DFT-HSE06 run on alpha-GaN, manganese-boron pair (Mn_{Ga}–B_{Ga}), charge +2, spin 1, about Cs symmetry, nucleus: Mn with 4 N at 1.69 to 1.85 Å, part of the defect and with the most spin (remark: not checked against measurements) finished: C_Q(⁵⁵Mn) = 23.0 MHz, nuclear quadrupole coupling asymmetry η = 0.80
r²SCAN on HSE06 geometries run on C [Fd-3m], Mn on C's site, charge +1, spin 1, about C3v symmetry, nucleus: Mn with 12 C at 1.77 to 2.56 Å, part of the defect and with the most spin (remark: not checked against measurements) finished: C_Q(⁵⁵Mn) = 1.11 MHz
DD-PBE0 on HSE06 geometries run on sapphire (Al2O3), aluminum-site manganese (Mn_{Al}), charge +1, spin 3/2, about C3 symmetry, nucleus: Mn with 6 O at 1.87 to 1.92 Å, part of the defect and with the most spin (remark: not checked against measurements) finished: C_Q(⁵⁵Mn) = 2.09 MHz
DFT-HSE06 run on monoclinic ZrO2 [P21/c], Mn on Zr's site, charge +1, spin 2, about C1 symmetry, nucleus: Mn with 6 O at 1.83 to 2.05 Å, part of the defect and with the most spin (remark: not checked against measurements) finished: C_Q(⁵⁵Mn) = 27.9 MHz, nuclear quadrupole coupling asymmetry η = 0.77